Relaxed structures from a DFT study of W on Ga's site in Ga3AlAs4 (P-43m)

They can include metastable forms and reference structures, such as a clean host or a free molecule. Learned potentials proposed many of the starting structures, and made any amorphous part.

A periodic cell (Al6As24Ga17W, charge -1), relaxed in DD-RSH-CAM with forces of up to 0.12 eV/Å left:
48
Lattice="-5.6712 -5.6712 5.6712 -5.6712 5.6712 5.6712 -5.6712 0 -11.3425" pbc="T T T"
As -7.085 -1.411 -9.926
Ga -8.507 -0.003 -8.482
As -9.934 -1.414 -7.07
As -7.08 1.428 -7.088
Ga -8.494 -2.847 -5.673
Al -5.682 0 -5.674
Ga -8.517 2.825 -5.666
As -7.075 -1.417 -4.252
As -4.244 1.406 -4.266
As -9.934 -4.241 -4.249
As -12.739 -1.433 -4.238
As -9.933 1.411 -4.247
W -11.343 -2.85 -2.836
Ga -5.678 -2.837 -2.821
Ga -8.505 -0.006 -2.824
Ga -2.832 -0.002 -2.837
Ga -11.341 2.838 -2.833
As -9.95 -1.435 -1.433
As -4.257 -1.41 -1.407
As -12.747 1.412 -1.421
As -7.071 1.423 -1.423
As -9.925 4.262 -1.414
Ga -8.506 -2.82 -0.008
Al -17.001 0.002 0.006
Al -11.325 0.005 -0.006
Al -5.673 0.005 0.004
Ga -8.505 2.837 -0.008
As -12.748 -1.413 1.402
As -7.082 -1.417 1.421
As -9.929 1.426 1.423
As -4.25 1.405 1.405
As -7.077 4.258 1.408
Ga -11.332 -2.836 2.813
Ga -14.175 -0.001 2.81
Ga -8.505 0.004 2.833
Ga -5.657 2.833 2.824
Ga -5.676 -2.834 2.855
As -9.928 -1.417 4.247
As -7.079 1.422 4.248
As -7.092 -4.264 4.262
As -12.756 1.403 4.267
As -4.263 4.257 4.257
Ga -8.502 -2.82 5.672
Al -11.334 0.004 5.668
Al -5.684 0.003 5.681
Ga -8.502 2.837 5.677
As -9.936 1.425 7.092
Ga -8.505 -0.002 8.495

A periodic cell (Al6As24Ga17W, charge -2, net moment 3 μB), relaxed in DD-RSH-CAM:
48
Lattice="-5.6712 -5.6712 5.6712 -5.6712 5.6712 5.6712 -5.6712 0 -11.3425" pbc="T T T"
As -7.071 -1.397 -9.917
Ga -8.491 0.015 -8.456
As -9.91 -1.44 -7.075
As -7.095 1.439 -7.039
Al -11.321 -5.657 -5.669
Ga -8.454 -2.881 -5.705
Al -11.336 -0.043 -5.659
Al -5.671 0.005 -5.683
Ga -8.539 2.801 -5.656
As -9.921 -4.202 -4.306
As -7.064 -1.435 -4.273
As -4.232 1.398 -4.27
As -9.934 1.37 -4.233
W -11.343 -2.854 -2.824
Ga -8.501 -0.058 -2.807
Ga -2.828 -0.013 -2.843
Ga -11.332 2.811 -2.844
As -12.726 1.365 -1.458
As -9.894 -1.482 -1.381
As -4.257 -1.417 -1.409
As -7.064 1.426 -1.444
As -9.92 4.275 -1.443
Ga -8.456 -2.835 0.02
Al -11.321 -0.042 -0.031
Al -5.667 0.016 -0.001
Ga -8.501 2.847 -0.035
As -12.756 -1.431 1.388
As -7.053 -1.396 1.442
As -9.925 1.421 1.388
As -4.242 1.401 1.411
As -7.07 4.256 1.395
Ga -11.326 -2.829 2.796
Ga -14.184 0.028 2.763
Ga -8.496 0.029 2.826
Ga -11.338 2.825 2.832
Ga -5.657 2.829 2.824
Ga -5.666 -2.836 2.857
As -9.936 -1.395 4.217
As -12.75 1.398 4.248
As -7.089 -4.275 4.251
As -7.063 1.417 4.265
As -4.257 4.245 4.254
Ga -8.53 -2.835 5.634
Al -11.328 0.013 5.657
Ga -8.488 2.846 5.683
As -7.078 -1.492 7.031
As -9.925 1.425 7.09
Ga -8.484 -0.059 8.446

A periodic cell (Al6As24Ga17W, charge -2, net moment 5 μB), relaxed in DD-RSH-CAM:
48
Lattice="-5.6712 -5.6712 5.6712 -5.6712 5.6712 5.6712 -5.6712 0 -11.3425" pbc="T T T"
Ga -8.51 -0.027 -8.464
As -9.933 -1.459 -7.055
As -7.106 1.359 -7.063
Ga -8.484 -2.891 -5.658
Al -11.348 -0.017 -5.661
Al -5.687 -0.017 -5.684
Ga -8.508 2.779 -5.702
As -9.892 -4.306 -4.294
As -4.237 1.394 -4.284
As -12.748 4.258 -4.251
As -7.072 -1.438 -4.243
As -9.925 1.393 -4.248
W -11.334 -2.841 -2.837
Ga -5.675 -2.844 -2.813
Ga -8.497 -0.018 -2.818
Ga -2.826 -0.008 -2.845
Ga -11.332 2.811 -2.843
As -9.878 -1.392 -1.382
As -4.254 -1.409 -1.406
As -12.737 1.394 -1.439
As -7.052 1.438 -1.436
As -9.916 4.259 -1.435
Ga -8.489 -2.811 -0.005
Al -16.978 -0.018 -0.003
Al -11.316 -0.019 -0.026
Al -5.667 0.016 0.002
Ga -8.506 2.835 -0.019
As -12.732 -1.46 1.369
As -7.064 -1.4 1.437
As -9.941 1.431 1.415
As -4.225 1.395 1.402
As -7.069 4.262 1.389
Ga -11.312 -2.835 2.796
Ga -14.158 -0.025 2.775
Ga -8.495 0.037 2.827
Ga -5.648 2.83 2.796
Ga -5.678 -2.837 2.858
As -9.927 -1.399 4.22
As -7.051 1.433 4.24
As -4.249 4.234 4.227
As -7.083 -4.278 4.265
As -12.767 1.394 4.252
Ga -8.501 -2.813 5.657
Al -11.328 0.015 5.652
Ga -8.487 2.837 5.672
As -7.11 -1.395 7.037
As -9.938 1.436 7.087
Ga -8.492 -0.018 8.47

A periodic cell (Al6As24Ga17W, net moment 3 μB), relaxed in DD-RSH-CAM:
48
Lattice="-5.6712 -5.6712 5.6712 -5.6712 5.6712 5.6712 -5.6712 0 -11.3425" pbc="T T T"
As -7.077 -1.394 -9.923
As -7.187 1.42 -6.993
Ga -8.441 -2.816 -5.731
Al -11.339 -0.012 -5.658
Al -5.668 0.013 -5.663
Ga -8.572 2.862 -5.609
As -9.847 -4.219 -4.326
As -7.068 -1.415 -4.258
As -12.731 -1.444 -4.234
As -9.951 1.404 -4.229
W -11.358 -2.957 -2.815
Ga -14.176 -0.013 -2.836
Ga -8.496 -0.008 -2.841
Ga -2.835 -0.005 -2.837
Ga -11.341 2.841 -2.834
As -9.937 -1.441 -1.448
As -4.255 -1.414 -1.407
As -12.729 1.402 -1.44
As -7.081 1.421 -1.427
As -9.93 4.278 -1.421
Ga -8.498 -2.838 -0.005
Al -11.335 -0.016 -0.018
Al -5.673 0.009 -0.004
Ga -8.508 2.842 -0.014
As -9.917 -4.253 1.415
As -12.745 -1.412 1.414
As -7.086 -1.407 1.409
As -9.926 1.411 1.401
As -4.263 1.417 1.415
As -7.083 4.258 1.406
Ga -11.328 -2.829 2.834
Ga -5.678 -2.836 2.835
Ga -14.162 0.008 2.828
Ga -8.501 0.011 2.834
Ga -2.855 -0.004 2.839
Ga -11.331 2.833 2.834
Ga -5.677 2.838 2.837
As -7.094 -4.255 4.253
As -9.919 -1.403 4.259
As -4.267 -1.42 4.259
As -12.744 1.414 4.258
As -7.078 1.413 4.268
As -4.271 4.265 4.261
Al -5.67 -5.647 5.671
Ga -8.509 -2.836 5.672
Al -11.336 0.007 5.675
Ga -8.498 2.842 5.681
As -9.922 1.416 7.094
